Computed values

Within r²SCAN shifted to the HSE06 gap, ordered BaZr₀.₇₅Ti₀.₂₅O₃ (space group P4/mmm, #123) is found to have an onset of direct absorption at 1 per μm of 3.53 eV, a computed onset above band gap of 0.20 eV, an onset of direct absorption at 10 per μm of 4.67 eV, a direct absorption at 589 nm of 0.00 per μm and an efficiency of an ideal solar cell 0.5 μm thick by direct absorption of 0.9 %.